{"formula": "C19H38O7", "sg": "P1, no. 1", "xc": "r2SCAN+rVV10 shifted to the HSE06 gap", "direct absorption onset at α = 1 μm⁻¹ [eV]": 6.99, "calculated energy difference ΔE (absorption onset minus band gap) [eV]": 0.70, "direct absorption onset at α = 10 μm⁻¹ [eV]": 8.46, "direct absorption coefficient at 589 nm [per μm]": 0.00, "limiting efficiency of a 0.5-micrometre-thick solar cell based on the direct absorption spectrum [%]": 0.0}
{"formula": "CrO(AsO4)", "sg": "P2_1/c, no. 14", "xc": "r2SCAN+U+rVV10 shifted to the HSE06 gap", "direct absorption onset at α = 1 μm⁻¹ [eV]": 3.14, "calculated energy difference ΔE (absorption onset minus band gap) [eV]": 0.08, "direct absorption onset at α = 10 μm⁻¹ [eV]": 3.58, "direct absorption coefficient at 589 nm [per μm]": 0.00, "limiting efficiency of a 0.5-micrometre-thick solar cell based on the direct absorption spectrum [%]": 3.2}
{"formula": "ZnCr2TiO6", "sg": "R3, no. 146", "xc": "r2SCAN+U shifted to the HSE06 gap", "direct absorption onset at α = 1 μm⁻¹ [eV]": 4.00, "calculated energy difference ΔE (absorption onset minus band gap) [eV]": 0.19, "direct absorption onset at α = 10 μm⁻¹ [eV]": 4.28, "direct absorption coefficient at 589 nm [per μm]": 0.00, "limiting efficiency of a 0.5-micrometre-thick solar cell based on the direct absorption spectrum [%]": 0.0}
{"formula": "CaMn2Cl6", "sg": "C2/m, no. 12", "xc": "r2SCAN+U+rVV10 shifted to the HSE06 gap", "direct absorption onset at α = 1 μm⁻¹ [eV]": 5.76, "calculated energy difference ΔE (absorption onset minus band gap) [eV]": 0.85, "direct absorption onset at α = 10 μm⁻¹ [eV]": 6.49, "direct absorption coefficient at 589 nm [per μm]": 0.00, "limiting efficiency of a 0.5-micrometre-thick solar cell based on the direct absorption spectrum [%]": 0.0}
{"formula": "Li3In(PO4)2", "sg": "C2/m, no. 12", "xc": "r2SCAN shifted to the HSE06 gap", "direct absorption onset at α = 1 μm⁻¹ [eV]": 6.54, "calculated energy difference ΔE (absorption onset minus band gap) [eV]": 0.96, "direct absorption onset at α = 10 μm⁻¹ [eV]": 7.37, "direct absorption coefficient at 589 nm [per μm]": 0.00, "limiting efficiency of a 0.5-micrometre-thick solar cell based on the direct absorption spectrum [%]": 0.0}
{"formula": "Cs2MnSiS4", "sg": "Fddd, no. 70", "xc": "r2SCAN+rVV10 shifted to the HSE06 gap", "direct absorption onset at α = 1 μm⁻¹ [eV]": 3.92, "calculated energy difference ΔE (absorption onset minus band gap) [eV]": 0.20, "direct absorption onset at α = 10 μm⁻¹ [eV]": 4.91, "direct absorption coefficient at 589 nm [per μm]": 0.00, "limiting efficiency of a 0.5-micrometre-thick solar cell based on the direct absorption spectrum [%]": 0.1}
{"formula": "Nd2TiO5", "sg": "Pnma", "xc": "r2SCAN shifted to the HSE06 gap", "remark": "4f levels left out", "direct absorption onset at α = 1 μm⁻¹ [eV]": 5.30, "calculated energy difference ΔE (absorption onset minus band gap) [eV]": 0.13, "direct absorption onset at α = 10 μm⁻¹ [eV]": 5.51, "direct absorption coefficient at 589 nm [per μm]": 0.00, "limiting efficiency of a 0.5-micrometre-thick solar cell based on the direct absorption spectrum [%]": 0.0}
{"formula": "C8H3BrS3", "sg": "P2_1/c, no. 14", "xc": "r2SCAN+rVV10 shifted to the HSE06 gap", "direct absorption onset at α = 1 μm⁻¹ [eV]": 3.68, "calculated energy difference ΔE (absorption onset minus band gap) [eV]": 0.00, "direct absorption onset at α = 10 μm⁻¹ [eV]": 3.79, "direct absorption coefficient at 589 nm [per μm]": 0.00, "limiting efficiency of a 0.5-micrometre-thick solar cell based on the direct absorption spectrum [%]": 0.6}
{"formula": "Sn(SCN)2", "sg": "P-1, no. 2", "xc": "r2SCAN+rVV10 shifted to the HSE06 gap", "direct absorption onset at α = 1 μm⁻¹ [eV]": 3.27, "calculated energy difference ΔE (absorption onset minus band gap) [eV]": 0.11, "direct absorption onset at α = 10 μm⁻¹ [eV]": 3.33, "direct absorption coefficient at 589 nm [per μm]": 0.00, "limiting efficiency of a 0.5-micrometre-thick solar cell based on the direct absorption spectrum [%]": 2.4}
{"formula": "CuAlO(AsO4)", "sg": "P2_1/c, no. 14", "xc": "r2SCAN shifted to the HSE06 gap", "direct absorption onset at α = 1 μm⁻¹ [eV]": 4.50, "calculated energy difference ΔE (absorption onset minus band gap) [eV]": 0.07, "direct absorption onset at α = 10 μm⁻¹ [eV]": 4.59, "direct absorption coefficient at 589 nm [per μm]": 0.00, "limiting efficiency of a 0.5-micrometre-thick solar cell based on the direct absorption spectrum [%]": 0.0}
{"formula": "K4Mo2O6S2·3H2O", "sg": "C2/c, no. 15", "xc": "r2SCAN shifted to the HSE06 gap", "direct absorption onset at α = 1 μm⁻¹ [eV]": 4.42, "calculated energy difference ΔE (absorption onset minus band gap) [eV]": 0.04, "direct absorption onset at α = 10 μm⁻¹ [eV]": 4.53, "direct absorption coefficient at 589 nm [per μm]": 0.00, "limiting efficiency of a 0.5-micrometre-thick solar cell based on the direct absorption spectrum [%]": 0.0}
{"formula": "TlSc(BO3)2", "sg": "R-3, no. 148", "xc": "r2SCAN shifted to the HSE06 gap", "direct absorption onset at α = 1 μm⁻¹ [eV]": 4.55, "calculated energy difference ΔE (absorption onset minus band gap) [eV]": 0.56, "direct absorption onset at α = 10 μm⁻¹ [eV]": 4.78, "direct absorption coefficient at 589 nm [per μm]": 0.00, "limiting efficiency of a 0.5-micrometre-thick solar cell based on the direct absorption spectrum [%]": 0.0}